DFT results

With MS1, we obtain for Ba2PtCu in R3m a DOS within ~0.2 eV of EF of 0.842 states/eV per atom and a ⟨vF⟩ of 3.338 10⁵ m/s. Calculations on Hf5C4O in R-3m with HISS yield a DOS within ~0.2 eV of EF of 0.223 states/eV per atom. With DFT-r2SCAN, we obtain for Ba3Hf2Se7 in I4/mmm a hole conductivity effective mass (directional harmonic mean) of 0.678 m_0. Calculations on Na2SnBrI3 in I4mm (at 6 GPa) with PET-OMAD-S (machine-learned potential) yield an atomic volume of 32.5 Å^3/atom. With DFT-r2SCAN, we obtain for Ni2PdSn2 in P3m1 a DOS within ~0.2 eV of EF of 0.432 states/eV per atom. Calculations on Ba6AlSnSb in P-6 with DFT-r2SCAN yield a formation energy from the elements of -0.67 eV per atom. With DFT-PBEsol, we obtain for BaLiSeF in P4/nmm a density of 4.831 g/cc, a mean NN distance of 2.594 Å, a lattice parameter along the a axis of 4.250 Å, a c lattice constant of 9.219 Å and a mean distance between the lithium site and the 8 closest atoms of 2.792 Å. Calculations on Mg3Pd4Al2 in P-3m1 (constrained to the Mg3Pd4Hg2 lattice) with DFT-HSE06 yield a calculated band-gap energy of 0.00 eV. Calculations on Pb2BeZnSe4 in Pmmm with DFT-r2SCAN yield a formation energy from the elements of -0.28 eV per atom. Calculations on CaHgGe in Pnma with PET-MAD-S 1.6 (machine-learned potential) yield a Voigt–Reuss–Hill shear modulus of 26.76 GPa, an aggregate Young's modulus Y (VRH) of 68.68 GPa, an energy relative to the P63/mmc phase of -5.66 meV/atom, a ν_VRH of 0.283, a polycrystalline longitudinal sound velocity of 3.448 km s⁻¹ and a shear sound speed (polycrystalline) of 1.896 km s⁻¹. With MS1, we obtain for Na3BiAs6Se12 in P-3 (remark: doubtful: it includes the strain energy of another functional's geometry) a formation energy from the elements of -0.39 eV per atom. With OFR2, we obtain for Y2TiIrSi2 in P-4m2 (constrained to the Y2TiCoSi2 lattice) a DOS within ~0.2 eV of EF of 1.067 states/eV per atom. Calculations on Ba2TiO2S2 in P21/m with DFT-r2SCAN yield a formation energy from the elements of -2.77 eV per atom. With DFT-r2SCAN, we obtain for ZrCoGe in Pnma (+2% [010] uniaxial strain) an atomic volume of 15.5 Å^3/atom. With N12, we obtain for SrPbMgH6 in P3m1 a bulk modulus of 35 GPa. Calculations on Ag3PS4 in Pmn21 (-3.6% uniaxial strain along [010], other dimensions held) with PBEsol+D3 yield a conduction-band effective mass of 0.25 m_0.